Calculations on ordered Hg₀.₅Zn₀.₅S in No. 31 with DFT (r2SCAN) yield an electron effective mass of 0.13 m_0.
Calculations on BaSm₂Se₄ in No. 62 with r2SCAN+rVV10 yield a Vzz(Ba) of -1.65 ×10²¹ V/m², an EFG asymmetry parameter η at the Ba site of 0.70, a Ba quadrupolar coupling constant CQ (absolute value) of 9.43 MHz and a highest Ba NQR frequency of 5.09 MHz.
With r2SCAN+U, we obtain for SrMn₃(AsO₄)₃ in No. 74 a formation energy of -2.00 eV atom⁻¹.
With DFT (r2SCAN), we obtain for Ti₅MoCo₄ in No. 123 a formation energy of -0.33 eV atom⁻¹.
With DFT (r2SCAN), we obtain for AuInGeSe₃ in No. 63 a mean net atomic charge of Au from Bader analysis of -0.06 e, a mean net atomic charge of In from Bader analysis of 1.24 e, a mean net atomic charge of Ge from Bader analysis of 0.76 e and a mean net atomic charge of Se from Bader analysis of -0.65 e.
Calculations on Cs₃Mo₆O₂(PO₄)₂(P₂O₇)₄ in No. 2 with r2SCAN+U yield a shear elastic modulus of 37.1 GPa, an elastic modulus of 88.5 GPa, a ν of 0.19, a density of 3.69 g/cm3, a K of 42.6 GPa and an elastic anisotropy index Aᵁ of 1.4.
With r2SCAN+rVV10, we obtain for AuF₂ in No. 64 a convex hull distance ΔE_hull of 71 meV per atom, a cohesive energy (E_coh) of 2.83 eV atom⁻¹, a density of 8.77 g/cm3 and a ΔHf (incl. SOC) of -0.975 eV atom⁻¹.
With DFT (r2SCAN), we obtain for SrBiCuS₃ in No. 63 an electron effective mass of 0.43 m_0.
With DFT (r2SCAN), we obtain for ordered CaMg₀.₂₅Zn₀.₇₅ in No. 166 a spectral width of the hyperbolic regime of 0.00 eV and a mean imaginary part of the interband dielectric function from 800 to 2500 nm of 11.
With r2SCAN shifted to the HSE06 gap, we obtain for SrSO₄ in No. 62 a direct absorption edge (α = 1 μm⁻¹) of 8.67 eV, a calculated absorption onset energy minus bandgap of 0.92 eV, a direct absorption edge (α = 10 μm⁻¹) of 9.33 eV, a linear absorption coefficient (direct transitions, 589 nm) of 0.00 per μm and an ideal solar cell efficiency for a 0.5 μm thick absorber with direct absorption only of 0.0 %.
Calculations on cubic antiperovskite K₃OI with r2SCAN+rVV10 yield a Pugh's ratio B/G of 1.49, a longitudinal acoustic velocity of 3.87 km/s, a shear wave velocity of 2.30 km/s, a Debye velocity of 2.55 km/s, a ΘD of 247 K and a minimum lattice thermal conductivity of 0.50 W/m-K.
With DFT (r2SCAN), we obtain for Co₄Ni₄Ir in No. 139 a N(EF) of 1.01 per eV per atom.
Calculations on Y2Rh2Ge in C2/c with DFT (r2SCAN) yield a 4p-projected electron count per Ge site in the occupied bands of 2.9 and a germanium 4p band centre (filled states only, Fermi level at zero) of -3.40 eV.
With DFT (r2SCAN), we obtain for NbCoRuIn in No. 216 a Nb 4d partial density of states at the Fermi level per eV per Nb atom of 0.53, a Co 3d partial density of states at the Fermi level per eV per Co atom of 0.41, a Ru 4d partial density of states at the Fermi level per eV per Ru atom of 0.43, an In 5s partial density of states at the Fermi level per eV per In atom of 0.011 and an In 5p partial density of states at the Fermi level per eV per In atom of 0.20.
With DFT (r2SCAN), we obtain for LaMn₃Ge₂ in No. 194 a lightness (L*) of 72, a color coordinate a* of -5, a CIE 1976 b* coordinate of 7 and a CIE 1976 a,b chroma of 9.
With r2SCAN + spin-orbit coupling, we obtain for Rb₃YF₆ in No. 225 a spin-orbit-induced spin splitting in the valence band of 0.00 meV, a spin-splitting coefficient αVB of 0.00 eV Å, a conduction-band spin splitting of 0.00 meV and a conduction-band spin-splitting constant α of 0.00 eV Å.